DFT results

- NbPd<sub>6</sub>Zn (P4/mmm): DFT-r2SCAN unit-cell parameter a 3.927 Å, c-axis lattice parameter 7.733 Å
- VIr2Zn (P4/mmm), (110) surface, 7.9 Å film: DFT-r2SCAN surface energy γ 2.6 J/m^2
- wolframite-type GaTaO<sub>4</sub> (P2/c), C substitutional on O (C<sub>O</sub>) (next to 2 Ga and 1 Ta), doped with 12.5% carbon: DFT-HSE06 unit-cell parameter a 4.543 Å, lattice constant b 5.782 Å, c-axis lattice parameter 5.118 Å, average of the 3 shortest interatomic distances from the doping site 1.857 Å, change in average atomic volume 5.277 %
- Hf5NbAl2C4 (P3m1), neutral Hf vacancy (site 3 of 5), 36-atom cell, from the pure elements: PET-OMat-S (machine-learned potential) formation enthalpy 5.0 eV
- Nb<sub>13</sub>Au<sub>3</sub> (Amm2), neutral Au-on-Nb antisite defect (Au<sub>Nb</sub>) (site 2 of 7), Nb-rich environment, 32 atoms per supercell: MACE-MPA-0 (machine-learned potential) formation enthalpy 0.1 eV
- Nb<sub>5</sub>MoSn<sub>2</sub> (P-4m2), neutral C at an interstitial site (C<sub>i</sub>), 32-atom supercell, referenced to the pure elements: DFT-HSE06 (remark: doubtful: it includes the strain energy of another functional's geometry) formation enthalpy 0.9 eV
- TaMo2CN2 (P-6m2), (11-20) surface, 7.2 Å film: DFT-HSE06 (remark: doubtful: it includes the strain energy of another functional's geometry) surface energy γ 3.2 J/m^2
- ScAuAg, (100) thin film, ~9 Å thick, outermost Ag replaced by Pd: HISS+SOC E<sub>vac</sub> − E<sub>F</sub> 4.0 eV
- (100)-oriented CuGa<sub>2</sub>AsSe<sub>2</sub> surface (Cmc2<sub>1</sub>), 11.9-Å-thick slab: PBEsol+D3(BJ) (remark: doubtful: it includes the strain energy of another functional's geometry) surface energy γ 0.7 J/m^2
- CsNa<sub>2</sub>TaSeS<sub>3</sub> (Cm): DFT-HSE06 mean atomic volume 31 A^3/atom
- Sb<sub>2</sub>S<sub>3</sub> (P-1), 2D sheet, 2-layer: MVS conduction band minimum below the vacuum level 3.2 eV
- MnFe<sub>2</sub>Al (I4/mmm), As substitutional on Al (As<sub>Al</sub>), 1/8 substitution: DFT-PBEsol (remark: doubtful: the moment doesn't fit the electron count, so bands are partly filled on this k-mesh) calculated energy gap between occupied and unoccupied states 0.000 eV
- AlB2-type ScB<sub>2</sub> (P6/mmm), W substitutional on Sc (W<sub>Sc</sub>), 1/8 substitution: DFT-HSE06 (remark: doubtful: it includes the strain energy of another functional's geometry) energy of substitution 0.3 eV
- BaPtN (P4<sub>2</sub>/mmc), Au substitutional on Pt (Au<sub>Pt</sub>), 1/8 substitution: WC energy of substitution 1.4 eV
- Zn<sub>3</sub>SnSi<sub>2</sub>O<sub>9</sub> (C2): LMBJ calculated band gap E<sub>g</sub> 3.7 eV
- Sc<sub>3</sub>ZnO (Pm-3m), neutral Sc-on-Zn antisite defect (Sc<sub>Zn</sub>), 40-atom supercell, referenced to the pure elements: DFT-HSE06 (remark: doubtful: it includes the strain energy of another functional's geometry) formation enthalpy 2.3 eV